Computed values

r²SCAN+rVV10 gives WO3-doped In2O3 glass (23 mol% WO3) (remark: a learned potential made the glass) an average Born effective charge of In of 3.35 e, an average Born effective charge of O of -2.18 e and an average Born effective charge of W of 6.06 e.

r²SCAN+rVV10 predicts that Se41As30Ge29 glass (remark: a learned potential made the glass) has an average Born effective charge of As of 0.15 e, an average Born effective charge of Ge of 2.04 e and an average Born effective charge of Se of -1.56 e.

r²SCAN+rVV10 predicts that HfO2-Ta2O5-SiO2 glass (molar ratio 76.1:8.7:15.2) (remark: a learned potential made the glass) has an average Born effective charge of Hf of 4.99 e, an average Born effective charge of O of -2.36 e, an average Born effective charge of Si of 3.62 e and an average Born effective charge of Ta of 5.62 e.

r²SCAN+rVV10 gives SiO2-K2O-B2O3 glass (molar ratio 71:19.4:9.7) (remark: a learned potential made the glass) an average Born effective charge of B of 2.10 e, an average Born effective charge of K of 1.18 e, an average Born effective charge of O of -1.58 e and an average Born effective charge of Si of 3.02 e.

r²SCAN+rVV10 predicts that Zr0.56Hf0.37La0.07O1.09N0.59 glass (remark: a learned potential made the glass) has an average Born effective charge of Hf of 4.88 e, an average Born effective charge of La of 4.39 e, an average Born effective charge of N of -3.33 e, an average Born effective charge of O of -2.72 e and an average Born effective charge of Zr of 5.01 e.

r²SCAN+rVV10 gives amorphous Al35Hf24Si24Zr17 oxynitride with 9% N (remark: a learned potential made the glass) an average Born effective charge of Al of 2.90 e, an average Born effective charge of Hf of 4.73 e, an average Born effective charge of N of -2.52 e, an average Born effective charge of O of -2.13 e, an average Born effective charge of Si of 3.38 e and an average Born effective charge of Zr of 4.76 e.

r²SCAN+rVV10 predicts that SiO2-CaO-ZrO2 glass (molar ratio 62:29:9) (remark: a learned potential made the glass) has an average Born effective charge of Ca of 2.37 e, an average Born effective charge of O of -1.78 e, an average Born effective charge of Si of 3.17 e and an average Born effective charge of Zr of 4.46 e.

r²SCAN+rVV10 predicts that ZnO-GeO2-MgO-Ga2O3 glass (molar ratio 56:31.1:9.3:3.6) (remark: a learned potential made the glass) has an average Born effective charge of Ga of 2.90 e, an average Born effective charge of Ge of 3.35 e, an average Born effective charge of Mg of 2.11 e, an average Born effective charge of O of -1.91 e and an average Born effective charge of Zn of 2.14 e.

r²SCAN+rVV10 gives SiO2-Li2O-SrO glass (molar ratio 57.1:14.3:28.6) (remark: a learned potential made the glass) an average Born effective charge of Li of 1.04 e, an average Born effective charge of O of -1.72 e, an average Born effective charge of Si of 3.00 e and an average Born effective charge of Sr of 2.41 e.

r²SCAN+rVV10 predicts that Si0.78B0.13Al0.09O0.4N0.99 glass (remark: a learned potential made the glass) has an average Born effective charge of Al of 2.74 e, an average Born effective charge of B of 2.04 e, an average Born effective charge of N of -2.29 e, an average Born effective charge of O of -1.96 e and an average Born effective charge of Si of 3.27 e.

r²SCAN+rVV10 predicts that SiO2-Al2O3-SrO glass (molar ratio 69.5:19.8:10.8) (remark: a learned potential made the glass) has an average Born effective charge of Al of 2.69 e, an average Born effective charge of O of -1.68 e, an average Born effective charge of Si of 3.14 e and an average Born effective charge of Sr of 2.46 e.

r²SCAN+rVV10 predicts that In2O3-SnO2-Ga2O3 glass (40.9 mol% In2O3 and 10.6 mol% Ga2O3, balance SnO2) (remark: a learned potential made the glass) has an average Born effective charge of Ga of 3.00 e, an average Born effective charge of In of 3.32 e, an average Born effective charge of O of -2.12 e and an average Born effective charge of Sn of 4.03 e.

r²SCAN+rVV10 gives ZnO-In2O3-Ga2O3-SiO2 glass (molar ratio 79.3:11.5:3.4:5.7) (remark: a learned potential made the glass) an average Born effective charge of Ga of 2.79 e, an average Born effective charge of In of 3.14 e, an average Born effective charge of O of -2.03 e, an average Born effective charge of Si of 3.22 e and an average Born effective charge of Zn of 2.09 e.

r²SCAN+rVV10 gives amorphous Zn60In40 oxide (remark: a learned potential made the glass) an average Born effective charge of In of 3.18 e, an average Born effective charge of O of -2.11 e and an average Born effective charge of Zn of 2.12 e.

r²SCAN+rVV10 gives amorphous Ge79Bi21 oxide (remark: a learned potential made the glass) an average Born effective charge of Bi of 3.66 e, an average Born effective charge of Ge of 3.44 e and an average Born effective charge of O of -1.84 e.

r²SCAN+rVV10 gives SiO2-Li2O-Al2O3 glass (molar ratio 70.1:19.5:10.4) (remark: a learned potential made the glass) an average Born effective charge of Al of 2.66 e, an average Born effective charge of Li of 1.05 e, an average Born effective charge of O of -1.65 e and an average Born effective charge of Si of 3.11 e.

r²SCAN+rVV10 predicts that amorphous Si61Al27B12 oxide (remark: a learned potential made the glass) has an average Born effective charge of Al of 2.68 e, an average Born effective charge of B of 2.15 e, an average Born effective charge of O of -1.62 e and an average Born effective charge of Si of 3.19 e.

r²SCAN+rVV10 predicts that Al2O3-HfO2 glass (molar ratio 61.3:38.7) (remark: a learned potential made the glass) has an average Born effective charge of Al of 2.85 e, an average Born effective charge of Hf of 4.61 e and an average Born effective charge of O of -2.02 e.

r²SCAN+rVV10 predicts that Y0.79Al0.21O1.35N0.1 glass (remark: a learned potential made the glass) has an average Born effective charge of Al of 2.59 e, an average Born effective charge of N of -2.76 e, an average Born effective charge of O of -2.35 e and an average Born effective charge of Y of 3.65 e.

r²SCAN+rVV10 predicts that amorphous Ge31Si22Te30Se17 (remark: a learned potential made the glass) has an average Born effective charge of Ge of 1.26 e, an average Born effective charge of Se of -1.77 e, an average Born effective charge of Si of 1.45 e and an average Born effective charge of Te of -1.37 e.

r²SCAN+rVV10 predicts that amorphous In45Zn36Sn19 oxide (remark: a learned potential made the glass) has an average Born effective charge of In of 3.26 e, an average Born effective charge of O of -2.12 e, an average Born effective charge of Sn of 3.95 e and an average Born effective charge of Zn of 2.17 e.

r²SCAN+rVV10 predicts that Se50As27Si23 glass (remark: a learned potential made the glass) has an average Born effective charge of As of 0.37 e, an average Born effective charge of Se of -1.21 e and an average Born effective charge of Si of 2.20 e.

r²SCAN+rVV10 predicts that amorphous Hf75Si25 oxynitride with 16% N (remark: a learned potential made the glass) has an average Born effective charge of Hf of 4.83 e, an average Born effective charge of N of -2.77 e, an average Born effective charge of O of -2.35 e and an average Born effective charge of Si of 3.43 e.

r²SCAN+rVV10 gives Bi2O3-TeO2 glass (molar ratio 37.9:62.1) (remark: a learned potential made the glass) an average Born effective charge of Bi of 4.27 e, an average Born effective charge of O of -2.37 e and an average Born effective charge of Te of 3.88 e.